compound & system & theory & remark & result \\
\hline
β-phase Si3N4 (0001) surface with areal densities of 6.0 NH2/nm² and 6.0 NH/nm² & band of the bend of NH bonded to two Si (the lower in wavenumber of 2 such; one mode per cell) at the reacting site before the step N-H* + SiMe2(NMe2)2 → N-SiMe(NMe2)2* + CH4, cell area 1.5 nm² & r²SCAN+rVV10 & not checked against measurements; less sure, as it couples to atoms that were held & IIR per cell (E ⊥ surface) 0.1 km/mol \\
bare Ru(0001) surface & band of the S-C stretch of CH2 bonded to C and S (mixed with the skeletal bend at Ru bonded to 9 Ru and S; one mode per cell) at the reacting site after the step EtSH → SEt* + H* (EtSH dissociates at a bond to H), cell area 1.0 nm² & r²SCAN+rVV10 & not checked against measurements; the product may have lower forms & IIR per cell (E ⊥ surface) 0.9 km/mol \\
otherwise H-covered Si(001)-2×1 & band of the Si-Cl stretch of Cl bonded to Si (mixed with the motion of the slab's own bonds; one mode per cell) at the reacting site before the step Cl* + H* → HCl(g) (with one atom from each of two neighbouring top atoms that aren't dimerised (SiH-Cl and SiH-H); each site atom also has an outer H), 2.4 nm² cell & rev-vdW-DF2 & not checked against measurements & IIR per cell (E ⊥ surface) 23 km/mol \\
amorphous SiO2 surface carrying 4.1 × 10¹⁴ OH/cm² & band of the Si-O stretch of OH bonded to Si (mixed with the motion of the slab's own bonds; bend of OH bonded to Si; the lower in wavenumber of 2 such; one mode per cell) at the reacting site after the step O-H* + SiH3(NiPr2) → O-SiH3* + HNiPr2, cell area 1.5 nm² & DFT-PBEsol & not checked against measurements; one small patch, and a learned potential made the glass; the product may have lower forms & IIR per cell (E ⊥ surface) 7.5 km/mol \\
Ge(100)-(2×1) with 0.5 ML OH and 0.5 ML H (one of each on every dimer, OH all on one side of the row) & band of the Ge-O stretch of O bonded to Ge and Hf (mixed with the Hf-O stretch of O bonded to Ge and Hf; motion of the slab's own bonds; the lower in wavenumber of 2 such; one mode per cell) at the reacting site after the step O-H* + Hf(NMe2)4 → O-Hf(NMe2)3* + HNMe2, cell area 1.3 nm² & r²SCAN+rVV10 & not checked against measurements; this method's intensities are noisy on Si and Ge, and weak ones by twofold or more; the product may have lower forms & IIR per cell (E ⊥ surface) 3.9 km/mol \\
GaN(0001), with NH2 on three in four of the top Ga atoms and NH3 on the rest & band of the wag of NH2 bonded to Ga (mixed with the torsion of NH3 bonded to Ga; torsion of NH2 bonded to Ga; the 3rd highest in wavenumber of 3 such; 2 modes per cell), 1.0 nm² cell & DFT-PBEsol & not checked against measurements; the slab has an unscreened polarization field; rough, from few k-points & IR intensity per cell summed over both in-plane directions 350 km/mol \\
Si0.5Ge0.5(100), with OH on each dimer's Si and H on its Ge, on alternate sides of the row & band of the bend of GeH bonded to two Ge and Si (mixed with the bend of GeH bonded to Ge and two Si; 2 modes per cell), cell area 1.2 nm² & rev-vdW-DF2 & not checked against measurements; one random arrangement of the alloy & IIR per cell (E ⊥ surface) 0.1 km/mol \\
(010) facet of beta-phase Ga2O3 hydroxylated to 5.8 terminal and 5.8 bridging OH sites per nm² & band of the bend of OH bonded to two Ga (the highest in wavenumber of 6 such; 2 modes per cell), cell area 1.4 nm² & rev-vdW-DF2 & not checked against measurements & IIR per cell (E ⊥ surface) 0.0 km/mol \\
hydroxylated (001) surface of monoclinic HfO2 with 7.6 bridging OH groups per nm² & band of the bend of OH bonded to two Hf (mixed with the skeletal bend at OH bonded to two Hf; antisymmetric Hf-O stretch of OH bonded to two Hf; the 5th highest in wavenumber of 5 such; one mode per cell) at the reacting site after the step O-H* + HfCl4 → O-HfCl3* + HCl, cell area 1.1 nm² & DFT-PBEsol & not checked against measurements; the product may have lower forms; less sure, as it couples to atoms that were held; rough, from few k-points & IR intensity per cell summed over both in-plane directions 130 km/mol \\
(111)-oriented bixbyite In2O3 with a hydroxylated surface (bridging OH: 3.4 nm⁻²) & band of the O-H stretch of OH bonded to Hf and In (one mode per cell) at the reacting site after the step O-H* + HfCl4 → O-HfCl3* + HCl, cell area 1.8 nm² & r²SCAN+rVV10 & not checked against measurements; the product may have lower forms & IIR per cell (E ⊥ surface) 2.7 km/mol \\
NH2/H-terminated AlN(10-10) (one NH2 on each surface Al, one H on each surface N) & band of the antisymmetric N-H stretch of weakly hydrogen-bonded NH2 bonded to Al (3 modes per cell) at the reacting site after the step N-H* + HfCl4 → N-HfCl3* + HCl, cell area 0.9 nm² & rev-vdW-DF2 & not checked against measurements; the product may have lower forms & IIR per cell (E ⊥ surface) 1.0 km/mol \\
hydroxylated wurtzite ZnO(0001) surface at a bridging OH coverage of 5.6 nm⁻² & band of the symmetric C-H stretch of CH3 bonded to Si (3 modes per cell) at the reacting site after the step O-H* + SiMe3(NMe2) → O-SiMe3* + HNMe2, cell area 1.1 nm² & DFT-PBEsol & not checked against measurements; the slab has an unscreened polarization field; the product may have lower forms & IIR per cell (E ⊥ surface) 1.9 km/mol \\